First-principles data

According to r²SCAN, the W impurity in a Σ3 [1-10](112) symmetric tilt boundary of FCC Ir (1.38 solutes per nm² of boundary) (remark: this method missed its lab check; the solute's site lies off the boundary plane) has a lowest segregation energy E_seg,min with respect to the most stable solute site in bulk Ir (negative if bound) of 0.10 eV.